| compound | symmetry | case | theory | remark | result |
|---|---|---|---|---|---|
| clean monoclinic HfO2(001) slab | - | surface Hf atom (bonded to 6 O, and to Cl of the adsorbate; 1.0 Å below the adsorbate-free surface's top heavy atom) beside reacted Si2Cl6 (split into Cl4Si2 (on O) and 2 × Cl (on Hf)), coverage 0.95 per nm² | PBEsol ΔSCF on r²SCAN+rVV10 geometries | its lab check passed, but had no case like this; the surface is metastable, as it has a lower form; its calibration, in a metal, may not carry over; other products may be lower; less sure for a transition metal in a compound | Hf 4f7/2 core ionization energy (relative to the vacuum level of the surface with no adsorbate, calibrated using one experimental peak) 21.89 eV |
| wurtzite AlN | P63mc | Be on Al's site, charge 0, C3v symmetry, atom: the defect's Be, with 3 N as neighbours | DFT (r2SCAN) | - | largest principal self-force constant with all other atoms frozen 13.3 eV/Å²; on-site force constant along the intermediate principal axis (all other atoms fixed) 13.3 eV/Å²; on-site force constant along the softest direction (all other atoms fixed) 6.93 eV/Å² |
| amorphous InGaO_x (In/Ga = 2/1) | - | O atom (bonded to 3 In and 1 Ga; 2.62 Å from the defect) at an O vacancy (charge +2; the missing O was bonded to 2 In and 1 Ga; nearest metals In at 2.2 Å, In at 2.2 Å, Ga at 2.9 Å, In at 3.1 Å and Ga at 3.2 Å) | DFT (r2SCAN) | not checked against measurements; a learned potential made the glass; without the cell's charged background, about 0.2 eV higher per unit of positive charge; with the core hole its sign may differ | O 1s binding energy shift in the initial-state approximation, relative to the O mean in the pristine film 0.59 eV; initial-state chemical shift of the O 1s XPS binding energy from the same atom's defect-free value 0.51 eV |
| surface reaction Al(C2H5)3(a) → Al(C2H5)2(a) + C2H5(a) on Al-terminated Al3Ta(110) with Br preadsorbed at 5.7 atoms nm⁻² | - | 1.4 nm² cell | optB88-vdW//rev-vdW-DF2 | the same calculation in rev-vdW-DF2 missed its lab check on clean surfaces' barriers; an adsorbed state may be short-lived; the barrier may be far too high, as the path may not begin at the reactant's lowest pose; the layer rearranges into a higher form than its reference, and a lower one may exist; only an estimate, as no saddle converged | activation barrier relative to the adsorbed reactant 0.39 eV |
| AlP (F-43m) at 6.25% Mg occupancy of the Al site (1.5×10²¹ Mg atoms per cm³) | - | periodic array of neutral dopants, at the undoped r2SCAN lattice, no spin-orbit coupling | DFT (r2SCAN) | not checked against measurements | E_VBM − EF (pristine host, rigid bands, equal hole concentration) 0.207 eV; D(EF) for rigid bands of the pure host at matched hole density 1.1e+22 per eV per cm³ |
| wurtzite GaN | - | arsenic-boron pair (As_{N}–B_{Ga}), net spin 1 μB at charge +1 and 0 μB at charge 0 | DFT (r2SCAN) | such barriers missed their lab check, and real ones can be far lower | classical electron-capture energy barrier from the crossing of the configuration-coordinate curves, initial charge +1 0.86 eV |
| the reaction CoH(tmeda)Cl* + H* → Co(tmeda)Cl* + H2* on Co(0001) | - | tmeda: tetramethylethylenediamine | r²SCAN+rVV10//rev-vdW-DF2 | this method puts whole depositions too far uphill; a pose with a barely broken bond is lower | reaction energy relative to isolated adsorbed species, without coadsorbate interactions 1.05 eV |
| amorphous GaZnO_x (Ga/Zn = 1/1) | - | Ga atom (bonded to 5 O; 3.19 Å from the defect) at an O vacancy with one H 2.4 Å away (charge -1; as H on metal; the missing O was bonded to 1 Ga and 2 Zn; the metals nearest to the vacant site are Ga at 1.4 Å, Zn at 1.6 Å, Zn at 1.7 Å, Ga at 3.3 Å and Ga at 3.4 Å) | DFT (r2SCAN) | not checked against measurements; a learned potential made the glass; metals trap two of the electrons; without the cell's charged background, about 0.2 eV higher per unit of positive charge; with the core hole its sign may differ | Ga 1s binding energy shift in the initial-state approximation, relative to the Ga mean in the pristine film -0.14 eV; initial-state chemical shift of the Ga 1s XPS binding energy from the same atom's defect-free value -0.24 eV |
| 2H-MoS2 | #194 | chlorine-nitrogen pair (Cl_{S}–N_{S}), 2H polytype, at the measured lattice, charge -1, Cs symmetry, local vibrational mode: the 3rd highest of 4 | hybrid DFT (HSE06) | - | harmonic frequency 552 cm^-1 |
| bis(cyclopentadienyl)ruthenium(II) adsorbed on a bare ZrN(100) slab | - | coverage 0.73 per nm², intact | rev-vdW-DF2 | partly dissociated, with a bond stretched by over 18% | shortest Ru-Zr bond length between adsorbate and surface 2.81 angstrom |
| aqueous-phase Si–N bond breaking by HF in silicon nitride modeled by the Si(NH2)2(OH)-NHSiH3 cluster | - | 1 further explicit water, etchant at 1 mol/L, associative path | r²SCAN-D4/SMD//B3LYP-D4 | this method missed its lab check; probably overstates the barrier, as another protonated group would leave first; ωB97M-V's Si-N barriers are far below those from measured etch rates | largest free energy barrier at 25 °C measured from the reactants or any preceding minimum 64.2 kJ/mol; log₁₀(k_TST/s⁻¹) per bond (25 °C, [etchant] = 1 M) 1.6 |
| reaction Ru(acac)2(CO)2* + H* → Ru(acac)(CO)2* + Hacac* on Al/Ru-terminated RuAl(110) | - | Hacac: acetylacetone (enol), acac: acetylacetonate | rev-vdW-DF2 | this method missed its lab check; the saddle is only one stage's, and another may be higher; DFT didn't follow the whole path | transition-state energy relative to the separately adsorbed reactants 2.20 eV |